a mean-field microkinetic model on rev-vdW-DF2 (worse than guessing on published processes) gives thermal Ru ALD (substrate: Ru(0001), pulse order: Ru(DMBD)(CO)3, O2, NH3) (doses: 10 Pa for 2 s then 100 Pa for 10 s then 100 Pa for 10 s, with 5 s purges, dmbd: 2,3-dimethylbutadiene) (remark: this model missed its lab check; the model has no sink for the precursor's carbon, so any that stays limits growth; self-limited growth; the cycles swing, perhaps falsely, and their mean is taken) a net growth per cycle of ruthenium at a deposition temperature of 200 °C of 2.0 atoms/nm².